Computed values

We ran GW (G0W0 from PBE) on orthorhombic Ge3TiO8 (Cmmm) and found that its calculated lowest direct band-gap energy E_dir is 1.194 eV.

Measurements on unstrained GaInO3 (β-Ga2O3 type, C2/m) find a band gap of 3.3 eV (approximate). When rhombohedral GaInO3 (R3c) ((0001) in-plane biaxial strain of +1.6%) is calculated with PBE0, the calculated lowest direct band-gap energy E_dir is 3.978 eV.

We ran HSE06@PBE on trigonal GeSi5 (P3m1) (at 1 gigapascals) and found that its calculated lowest direct band-gap energy E_dir is 1.878 eV.

We ran GLLB-SC on a nanosheet of ordered In0.5Ga0.5Se and found that its calculated lowest direct band-gap energy E_dir is 2.670 eV.

We ran B3LYP on Tl3PBr6 (Fm-3m) and found that its calculated lowest direct band-gap energy E_dir is 1.637 eV.

When Ge2SeTe (R-3m) is calculated with HSE06@PBE, the calculated lowest direct band-gap energy E_dir is 0.625 eV.

When monoclinic Al3In2B3N8 (Pm) is calculated with r2SCANh, the calculated lowest direct band-gap energy E_dir is 3.108 eV.

We ran PBE on tetragonal ordered Ge0.5Si0.5O2 (I4_1md) (uniaxially strained by +2.25% along [001]) and found that its calculated lowest direct band-gap energy E_dir is 2.795 eV.